Crystal & Space group & Functional & Average volume per atom [Å³/atom] \\
\hline
ZnY$_{5}$ & P4/mmm & MACE-MPA-0 (machine-learned potential) & 29.3 \\
trirutile Bi$_{2}$MgO$_{6}$ & - & DFT-PBEsol & 12.8 \\
ordered In$_{0.6}$Al$_{0.1}$Ga$_{0.3}$P$_{0.2}$As$_{0.8}$ & C2 & DFT-PBEsol & 25.4 \\
ordered Cs$_{0.5}$Rb$_{1.5}$PtBi$_{2}$ & Amm2 & PET-OMat-S (machine-learned potential) & 40.8 \\
MoVF$_{6}$ & R$\bar{3}$ & DFT-HSE06 & 14.1 \\
Bi$_{3}$In$_{3}$Te$_{2}$Se$_{4}$ & P1 & DFT-PBEsol & 30.1 \\
Al$_{2}$AuTi$_{3}$ & P4/mmm & DFT-r2SCAN & 16.2 \\
Y3Ni2AuIn3 & P-62m & DFT-r2SCAN & 21.1 \\
Cu$_{4}$AgPtNi$_{2}$ & Pmm2 & EAM (force field) & 12.5 \\
Bi$_{2}$MgSr$_{2}$ & Cmc2$_{1}$ & PET-OMat-S (machine-learned potential) & 36.6 \\
InCu & P6/mmm & DFT-r2SCAN & 18.4 \\
Al$_{2}$W$_{12}$MoNb & C2/m & DFT-r2SCAN & 15.8 \\
Y4Co3NiSn2 & Cm & PET-OMat-S (machine-learned potential) & 20.3 \\
Au$_{4}$W & I4/m & MACE-MPA-0 (machine-learned potential) & 17.2 \\
ordered Sc$_{2}$Hf$_{1.5}$Ti$_{0.5}$Ir$_{3}$ & Cm & DFT-r2SCAN & 18.6 \\
ordered Cd$_{0.4}$Zn$_{0.6}$Se$_{0.3}$S$_{0.1}$Te$_{0.6}$ & Cm & DFT-PBEsol & 27.7 \\